| Crystal | Symmetry | System | Method | Remark | ¹⁷O A-tensor eigenvalue of smallest magnitude [MHz] | ¹⁷O HFC principal value Aii (second largest in magnitude) [MHz] | Largest-magnitude principal value of the ¹⁷O hyperfine tensor [MHz] | Core correction A1c to the ¹⁷O Fermi-contact hyperfine coupling [MHz] |
|---|---|---|---|---|---|---|---|---|
| corundum (Al2O3) | - | Cu_i-Ca_Al complex, charge +1, spin 1/2, about C1 symmetry, nucleus: O with 4 Al at 1.89 to 2.09 Å and 1 Cu at 2.03 Å, 2.03 Å from the atom with the most spin | DFT-HSE06 | - | -4.63 | -4.75 | -23.2 | 4.23 |
| m-HfO2 | - | O_i-Ti_Hf complex, charge -1, spin 1/2, about C1 symmetry, nucleus: O with 3 Hf at 2.05 to 2.10 Å, 4.43 Å from the atom with the most spin | DFT-HSE06 | this charge is never the stable one | -2.03 | -2.17 | -11.3 | 2.40 |
| monoclinic ZrO2 | P21/c | F on O's site next to Ge on Zr's site, charge 0, spin 1/2, on the O site with 3 Zr at a mean 2.09 Å, about C1 symmetry, nucleus: O with 3 Zr at 2.11 to 2.19 Å, 2.43 Å from the atom with the most spin | DFT-HSE06 | this charge is never the stable one | -25.5 | -25.6 | -48.6 | 5.81 |